Computed values

We ran RPBE on rescaled r2SCAN geometries on the Cu-F complex (substitutional Cu and off-center substitutional F on two Al sites) in Al (aluminum) (Fm-3m, No. 225) (108 atoms in the defect-free supercell) (remark: the same calculation in r2SCAN missed its lab check on indium's pairs in Cu and Ag; takes r2SCAN's k-mesh correction, which is too large for this functional; may include binding to the vacancy beside F; may not be converged with the k-mesh) and found that its E_b of the most stable configuration found (E_b > 0 for attraction) is 0.125 eV.

When Ge replacing Hf (Ge_{Hf}) in HfSiO4 (hafnium silicate) (I4_1/amd, No. 141) (charge 0, atom: O with 1 Si at 1.60 Å and 1 Hf at 2.02 Å, 2.7 Å from the defect) is calculated with PBEsol ΔSCF on r2SCAN geometries (remark: such values missed their lab check), the O 1s core-level shift relative to the perfect crystal is -0.75 eV.

We ran rev-vdW-DF2//r2SCAN+rVV10 on the reaction Mo(PhEt)2 → Mo(PhEt)* + PhEt* (Mo(PhEt)2 = bis(ethylbenzene)molybdenum) on bare TiN(100) (1.16 nm² cell) (remark: r2SCAN+rVV10 missed its lab check on barriers; a structure isn't fully relaxed; from a constrained structure, not a true saddle) and found that its E_TS relative to the separated reactants is 0.21 eV.

We ran rev-vdW-DF2//r2SCAN+rVV10 on MoO2Cl2 adsorbed on a full inhibitor layer of benzenethiol (bound by PhSH + OH* → C6H5S* + H2O; 2.7 per nm²) on a-Al2O3 (7.2 OH/nm²) (surface cell area 1.11 nm²) (remark: not checked against measurements; one patch of a glass that a learned potential made; the slab has a lower form) and found that its molecular E_ads, negative for exothermic adsorption is -1.02 eV.

When tmm adsorbed on Mo/N-terminated β-Mo2N(001) (tmm: trimethylenemethane) is calculated with rev-vdW-DF2 (remark: the program warned about an electronic state), the Bader charge on the adsorbate (net) is -0.87 e, the adsorbate-induced work function change, one adsorbate per 1.08 nm² is -0.14 eV and the upper end of the adsorbate's harmonic vibrational spectrum is 3081 1/cm.

When wurtzite AlN alloyed with Mg and Si at 16.7% and 16.7% of the cation sites, respectively (fully relaxed, single Al32Mg8Si8N48 SQS) is calculated with r2SCAN+rVV10, the mean Bader charge on Al atoms is 2.50 e, the mean Bader charge on Mg atoms is 1.69 e, the mean Bader charge on Si atoms is 3.15 e and the mean Bader charge on N atoms is -2.47 e.

We ran DFT-r2SCAN on an O atom (neighbours Zn at 1.95 Å (which has 3 O), Zn at 2.00 Å (4 O), Zn at 2.02 Å (3 O), Zn at 2.06 Å (4 O); 2.53 Å from the defect) at an O vacancy (charge +1; the missing O was bonded to 1 In and 3 Zn; nearest metals Zn at 1.3 Å, Zn at 1.7 Å, Zn at 2.3 Å, In at 2.6 Å and Zn at 3.3 Å) in amorphous In-Zn mixed oxide with a molar In-to-Zn ratio of 1:5 (remark: not checked against measurements; a learned potential made the glass; it may ionize in a larger cell; this form is never the stable one in HSE06) and found that its A_iso(¹⁷O) is -68.4 MHz, its ¹⁷O hyperfine tensor eigenvalue closest to zero is -57.4 MHz, its ¹⁷O hyperfine principal value (intermediate in magnitude) is -57.9 MHz and its principal ¹⁷O HFCC (largest in magnitude) is -89.9 MHz.

When HCOOH* → COOH* + H* on EtCp-precovered Ru(0001) (1.9 EtCp/nm²) (supercell area of 1.59 nm²) is calculated with r2SCAN+rVV10//rev-vdW-DF2 (remark: the same calculation in rev-vdW-DF2 missed its lab check on clean surfaces' barriers; any barrier to entering the layer is left out), the apparent activation energy relative to the gas-phase reactant is -0.77 eV.